Simulation summary

Crystal  Functional  Remark  Result
P4/nmm LaOBr(001) on Pnma Sb2Se3(100)  r2SCAN+rVV10  -  work of separation 0.165 J/m²; shortest distance across 3.42 Å; interface dipole 0.0470 eV
Fm-3m Au(111)/Fm-3m HgF2(111)  r2SCAN+rVV10  this method failed a lab check: work of separation  work of separation 0.957 J/m²
P63mc ZnO(0001)A on P-3m1 HfSe2(0001)  r2SCAN+rVV10  -  work of separation 1.14 J/m²; shortest distance across 1.83 Å; interface dipole -0.554 eV
P6_3mc MgTe(10-10)/P-3m1 CaMg2As2(0001)  r2SCAN+rVV10  -  work of separation 0.797 J/m²; shortest distance across 2.68 Å; interface dipole 1.26 eV
Fm-3m Cs2SnCl6(111) on Fm-3m Cs2TeCl6(111)  r2SCAN+rVV10  -  work of separation 0.317 J/m²; shortest distance across 3.66 Å; interface dipole -0.0535 eV
Pm-3m FeCo(110)/P-3m1 MgO2H2(0001)  r2SCAN+rVV10  this method failed a lab check: work of separation  work of separation 0.428 J/m²
P-6m2 WN(0001)/I4/mcm W5Si3(110)  r2SCAN+rVV10  -  work of separation 6.26 J/m²; shortest distance across 2.53 Å; contact potential 0.671 eV
Fm-3m AgCl(100)/I4_1/a BaWO4(001)  r2SCAN+rVV10  -  work of separation 0.726 J/m²; shortest distance across 2.34 Å; interface dipole 0.324 eV
Fm-3m Al(110)/Pm-3m TlBr(110)  r2SCAN+rVV10  this method failed a lab check: work of separation  work of separation 0.639 J/m²
Im-3m Cs(110)/P6_3/mcm Ti5Si3(10-10)  r2SCAN+rVV10  -  work of separation 0.952 J/m²; shortest distance across 3.62 Å; contact potential -2.53 eV
R-3m Pt3Te4(0001)/Fm-3m KH(100)  r2SCAN+rVV10  this method failed a lab check: work of separation  work of separation 0.273 J/m²
Fm-3m Ag(111)/Pmmn Cu3Al(001)  r2SCAN+rVV10  -  work of separation 2.43 J/m²; shortest distance across 2.60 Å; contact potential -0.234 eV